{"formula": "Mg14TiCu", "sg": "P-6m2", "xc": "DFT (r2SCAN)", "net moment [μB/atom]": 0.00}
{"formula": "BaPu2O4", "sg": "Fd-3m", "xc": "r2SCAN+U", "net moment [μB/atom]": 1.43}
{"formula": "CaMnSi", "sg": "P4/nmm", "xc": "r2SCAN+rVV10", "net moment [μB/atom]": 0.00}
{"formula": "CuMg30NiO32", "sg": "P4/mmm", "xc": "r2SCAN+U", "net moment [μB/atom]": 0.05}
{"formula": "spinel Yb2FeS4", "xc": "DFT (r2SCAN)", "net moment [μB/atom]": 0.86}
{"formula": "elpasolite Cs2NaUCl6", "xc": "r2SCAN+U", "net moment [μB/atom]": 0.30}
{"formula": "Y3ZrZn4", "sg": "P4/mmm", "xc": "DFT (r2SCAN)", "net moment [μB/atom]": 0.00}
{"formula": "Ti5NbRh2", "sg": "I4/mmm", "xc": "DFT (r2SCAN)", "net moment [μB/atom]": 0.00}
{"formula": "La2TiCuAs2O2", "sg": "P-4m2", "xc": "DFT (r2SCAN)", "net moment [μB/atom]": 0.00}
{"formula": "SrMnN2", "sg": "P2_1/c", "xc": "DFT (r2SCAN)", "net moment [μB/atom]": 0.00}
{"formula": "V3FeRu4", "sg": "R-3m", "xc": "DFT (r2SCAN)", "net moment [μB/atom]": 0.37}
{"formula": "LiFeW2O8", "sg": "C2/c", "xc": "r2SCAN+U", "net moment [μB/atom]": 0.00}
{"formula": "Mn4Ir2GaSi", "sg": "P-4m2", "xc": "DFT (r2SCAN)", "net moment [μB/atom]": 0.12}
{"formula": "LaMoO4", "sg": "I4_1/a", "xc": "r2SCAN+U", "net moment [μB/atom]": 0.17}
{"formula": "La6FeIn2", "sg": "P-62m", "xc": "DFT (r2SCAN)", "net moment [μB/atom]": 0.00}
{"formula": "MnHC2O3", "sg": "P21/c", "xc": "DFT (r2SCAN)", "net moment [μB/atom]": 0.00}
{"formula": "CrBON", "sg": "Pmc2_1", "xc": "DFT (r2SCAN)", "net moment [μB/atom]": 0.00}
{"formula": "Co4Ga3Ge", "sg": "P4/mmm", "xc": "DFT (r2SCAN)", "net moment [μB/atom]": 0.20}
{"formula": "Zr3Fe2Co", "sg": "Cmmm", "xc": "DFT (r2SCAN)", "net moment [μB/atom]": 0.31}
{"formula": "K3PaNp2O9", "sg": "P-3m1", "xc": "DFT (r2SCAN)", "net moment [μB/atom]": 0.00}
{"formula": "LiTlOsBr6", "sg": "P-31c", "xc": "r2SCAN+rVV10", "net moment [μB/atom]": 0.00}
{"formula": "SrCePt2As2", "sg": "P-3m1", "xc": "DFT (r2SCAN)", "net moment [μB/atom]": 0.14}
{"formula": "La2ZnP", "sg": "Cmcm", "xc": "r2SCAN+rVV10", "net moment [μB/atom]": 0.16}
{"formula": "Cs4U3NpS12", "sg": "Im-3m", "xc": "r2SCAN+rVV10", "net moment [μB/atom]": 0.05}